r²SCAN run on a-InGaZnO4 cooled at a rate of 3 × 10¹² K/s, O atom (bonded to 1 In and 2 Ga; 3.26 Å from the defect) at an O vacancy (charge +2; the missing O was bonded to 1 In, 1 Ga and 2 Zn; nearest metals Zn at 2.1 Å, In at 2.2 Å, Zn at 2.3 Å, Ga at 2.6 Å and Ga at 3.6 Å) (remark: such values missed their lab check; a learned potential made the glass; includes a lasting rearrangement of the glass) finished: C_Q (e²qQ/h) of ¹⁷O = 6.43 MHz, asymmetry parameter of the nuclear quadrupole interaction = 0.52